r²SCAN+rVV10//rev-vdW-DF2 run on H elimination from AlH3(N(CH3)3)* on Ru(0001) precovered by 5.9 Cl/nm², yielding AlH2(N(CH3)3)* + H*, 1.02 nm² of surface per periodic cell (remark: the same calculation in rev-vdW-DF2 missed its lab check on clean surfaces' barriers; no saddle, as the path falls straight to the products) finished: energy of the proposed path's top above the adsorbed reactant = 0.00 eV, energy of the proposed path's top relative to the gas-phase reactant = -3.97 eV
HISS run on interstitial H in amorphous In-Ta oxide (In:Ta = 5:1), mean over sites (remark: a learned potential made the glass; not checked against measurements; in r2SCAN it would probably ionise first at most sites) finished: lowest single-hop barrier (charge -1, H moves among the metals) = 1.11 eV
TASK run on an O vacancy with added N near the interface of amorphous Al2O3 on amorphous InGaZnO4, 2.0 Å into the amorphous Al2O3 from interface 2 (remark: one site in one model; the glass itself may hold the carrier; the passivant doesn't stay bonded at the defect; includes a wider rearrangement of the stack; an unsure charge correction; its depth differs with its charge; the same calculation in HSE06 missed its lab check) finished: transition level above valence band of amorphous InGaZnO4 (+4/+1) = 0.52 eV
r²SCAN+rVV10 with PBEsol's Born charges and ε∞ run on perovskite BaTiO3 with 1 La for Ba and 1 K for Ba in 8 formula units, lowest arrangement found, stress-free, space group Cm, pseudocubic axes a ≤ b ≤ c, single domain at 0 K and fixed strain (remark: this method missed its lab check; functionals disagree over twofold along one direction; the cell is polar, so this may be a frozen ferroelectric's response) finished: lowest principal static permittivity = 40.4, middle principal static permittivity = 88.4, highest principal static permittivity = 97.8